DFT results

With PBEsol (partly with r2SCAN force constants) + T-matrix, we obtain for fluorine incorporated on the carbon sublattice in 4H-silicon carbide [P63mc] (4H polytype, hexagonal (h) C site, charge -1, F relaxed off the site) (remark: not checked against measurements; the defect's scattering is probably a little low; a weak resonance can come from the cell's size; from a small supercell, whose images affect the defect strongly) a resonant phonon-scattering frequency of 4.3 THz.